interstitial Rh in amorphous Ge2As3Se5, in the 0 charge state, mean over the most stable site of each cell
functional: r2SCAN
remark: a learned potential made the glass; charge or spin leaves the guest in some cells; the guest binds to a flaw of the glass in some cells
Bader charge of Rh: 0.04 e
net spin moment: 1 μB